acid hydrolysis of the Si–Si bond in the silicon cluster model SiH2(SiH3)-SiH3 by H3O⁺ in aqueous solution, 3 further explicit waters, etchant at 1 mol/L, direct path with no adduct
functional: LC-ωPBE-D3(BJ)/SMD//B3LYP-D4
remark: this method missed its lab check; the change with temperature is unreliable; probably too high, as the hydronium must stay beside the bond
log₁₀(k_TST/s⁻¹) per bond (80 °C, [etchant] = 1 M): -16.2
log₁₀(k_TST/s⁻¹) per bond (160 °C, [etchant] = 1 M): -12.6

the gas-phase dissociative ionization e⁻ + InCl3(OMe2) → InCl3⁺ + Me2O + 2 e⁻
functional: PBE0-D3(BJ)//ωB97X-D3(BJ)
remark: not checked against measurements
thermochemical threshold E_th(0 K): 11.79 eV

Ca-Zr co-doped wurtzite Al0.75Sc0.25N with 4.17% Ca and 4.17% Zr on the cation sites, stress-free, one quasi-random Al32Sc12Zr2Ca2N48 cell
functional: r²SCAN+rVV10
open-circuit longitudinal sound velocity along the c axis: 8.86 km/s

tetragonal ZrO2, point defect Ge_{Zr}
functional: r²SCAN with HSE06 band edges
remark: a further charge may be stable
highest thermodynamically stable charge state: 0.00 e
lowest stable charge state: -2 e

PdBi [P63/mmc]
functional: PBEsol + Boltzmann transport
remark: the same calculation in r2SCAN missed its lab check
electrical resistivity due to phonon scattering at 373 K, current along a: 13.1 μΩ·cm
electron-phonon resistivity at 373 K along [001]: 16.9 μΩ·cm
average electrical resistivity over crystal directions at 373 K, phonon scattering only: 14.1 μΩ·cm

wurtzite ZnO with Ca on 25% of the cation sites, stress-free, one quasi-random Zn36Ca12O48 cell, uniform polarization reversal through the layered hexagonal structure
functional: DFT-LDA
remark: the same calculation in r2SCAN+rVV10 missed its lab check; real films switch at far lower fields
E_c (intrinsic, max. path slope, forward): 13.0 MV/cm
E_c,int from the path's maximum slope, backward direction: 11.4 MV/cm

zincblende AlP, point defect Sb_{P}, neutral, 1e20 defects/cm³
functional: PBEsol (partly with r²SCAN force constants) + T-matrix and Boltzmann transport
remark: the same calculation in r2SCAN missed its lab check
⟨τ_ph-def⁻¹⟩ at 1 THz (IFC perturbation only): 0.018 ns⁻¹
⟨τ_ph-def⁻¹⟩ at 1.5 THz (IFC perturbation only): 0.12 ns⁻¹
⟨τ_ph-def⁻¹⟩ at 2 THz (IFC perturbation only): 0.61 ns⁻¹
⟨τ_ph-def⁻¹⟩ at 3 THz (IFC perturbation only): 15 ns⁻¹
⟨τ_ph-def⁻¹⟩ at 4 THz (IFC perturbation only): 50 ns⁻¹
⟨τ_ph-def⁻¹⟩ at 6 THz (IFC perturbation only): 32 ns⁻¹

reaction TaCl5(g) + 2 SiCl4(g) + 13/2 H2(g) → TaSi2(s) + 13 HCl(g)
functional: RPBE//rev-vdW-DF2
remark: this method missed its lab check, putting depositions too far uphill
ΔE_rxn (electronic): 7.89 eV
free energy of reaction, ΔG_r, at 200 °C and a partial pressure of 1 bar for each gas: 5.27 eV
free energy of reaction, ΔG_r, at 300 °C and a partial pressure of 1 bar for each gas: 4.71 eV
free energy of reaction, ΔG_r, at 400 °C and a partial pressure of 1 bar for each gas: 4.17 eV

polar orthorhombic Pca2₁ HfO2 with La on an Hf site paired with a vacant O site at the 180° domain wall on (100), with the tetragonal pattern reversed and the polar layers in register, charge +1, defect at (0, 0, 0) and (0.25, -0.25, 0.25) of the non-polar parent's cell, 3-fold O site, one defect per 51 Å² of wall
functional: r²SCAN on r²SCAN+rVV10 geometries
remark: not checked against measurements; the defect's form is only metastable; uncorrected for its images' field, which can attract the wall
absolute difference in defect energy between the two domains: 0.013 eV

CF3 adsorbed on the clean RuAl(110) surface, coverage 1.00 per nm², intact
functional: r²SCAN+rVV10
remark: at best metastable, as a reacted form is lower in r2SCAN+rVV10
Bader net charge on the adsorbed molecule or its fragments: -0.53 e
change in surface work function due to the adsorbate: 0.45 eV
absolute value of the Hirshfeld magnetic moment on the adsorbate: 0.00 μ_B

clean (0001)-oriented α-Al2O3 surface, Cl atom (bonded to Al of the surface) of the adsorbed product of the step MoCl5 → MoCl4* + Cl*, coverage 0.73 per nm²
functional: r²SCAN+rVV10
remark: the product may have lower forms
length of the Cl-Al bond to the substrate: 2.12 angstrom
height above the topmost non-hydrogen atom of the adsorbate-free surface: 2.8 angstrom

ZnInGaO4 [R3m], B on Zn's site, ordered model, charge +1
functional: HSE
remark: its small supercell probably lowers the symmetry
on-site spring constant k_min of boron in the most compliant direction: 20.3 eV/Å²
intermediate principal value of the onsite force-constant tensor Φ_ii of the boron atom: 20.7 eV/Å²
on-site spring constant k_max of boron in the direction of greatest stiffness: 20.8 eV/Å²